r2SCAN+rVV10 run on clean InN (10-10), reaction CBr4(g) → CBr3* + Br* (dissociative adsorption; CBr3 goes to the In atom and Br to the N atom) at two bonded surface atoms (bare In and bare N), 1.61 nm² cell finished: net Bader charge of the reacting In atom at the saddle point = 1.56 e, net Bader charge of the reacting N atom at the saddle point = -1.22 e, net Bader charge of the reacting C atom at the saddle point = -0.04 e, net Bader charge of the reacting Br atom at the saddle point = -0.01 e
r2SCAN+rVV10 run on InP(111)A-2×2, otherwise clean, reaction AsH3(g) + CH3* → AsH2* + CH4(g) (exchange with a surface group; the molecule's H atom bonds to the surface group's C atom, and the rest of the molecule stays on the surface) at a surface In atom, a neighbouring P bears H, 1.80 nm² cell finished: net Bader charge of the reacting In atom at the saddle point = 1.03 e, net Bader charge of the reacting C atom at the saddle point = -0.40 e, net Bader charge of the reacting As atom at the saddle point = 0.29 e, net Bader charge of the reacting H atom at the saddle point = 0.14 e